{"compound": "Mo2Se3Te", "space_group": "Pm", "system": "indium atom occupying a molybdenum lattice site (next to 2 Mo, 5 Se and 1 Te), 1 in 8", "method": "DFT (LDA)", "N(E) within ~0.4 eV of EF [states/eV per atom]": 0.361}